Calculations on tetragonal Sc2FeGa4Ge2 [I4/mmm, no. 139] with vdW-DF2 yield a density of states within about 0.2 eV of the Fermi level of 0.405 states/eV per atom. Calculations on Rb2WClI2Br3 [Fmm2] with GGA-PBEsol yield a density of states within about 0.2 eV of the Fermi level of 1.101 states/eV per atom.